Calculations on a two-dimensional (2D) nanosheet of PbO with PBEsol yield an average nearest-neighbor distance of 2.318 angstrom, a vertical distance between the top and bottom atoms of 2.397 angstrom, a lattice parameter a of 3.969 angstrom and an average nearest-neighbor distance at the 4-coordinate Pb site of 2.318 angstrom.
Calculations on CaAl2Ge2 in #164 (ε = +1.6% along [0001], all other strain components zero) with PBE yield an average nearest-neighbor distance of 2.665 angstrom, a shortest Ca–neighbor distance in the first coordination shell of 3.082 angstrom and a maximum distance from Ca to its first-shell neighbors of 3.082 angstrom.
Calculations on 2H graphite (C) (+1% equibiaxial strain in (0001), other strain components zero) with r²SCAN+rVV10 yield an average nearest-neighbor distance of 1.433 angstrom, a shortest C–neighbor distance in the first coordination shell of 1.433 angstrom and a maximum distance from C to its first-shell neighbors of 1.433 angstrom.
Calculations on a two-dimensional (2D) nanosheet of HfSnS2Se2 (-1.5% equibiaxial in-plane strain) with PBE yield an average nearest-neighbor distance of 2.579 angstrom, a vertical distance between the top and bottom atoms of 3.135 angstrom, a shortest S–neighbor distance in the first coordination shell of 2.495 angstrom and a maximum distance from S to its first-shell neighbors of 2.778 angstrom.